Calculated properties

crystal  space group  theory  result
KAs  P212121  HSE06  computed band gap 1.33 eV
ScGeTe4  P-1  r2SCAN+D4  net magnetization 0.00 Bohr magnetons per atom
Ta4BeAl (221)  P4/mcc  r2SCAN  electron work function 4.19 eV
ScHf2NbCo8  R3m  r2SCAN  modulus of rigidity 80 GPa; Young's modulus (Y) 209 GPa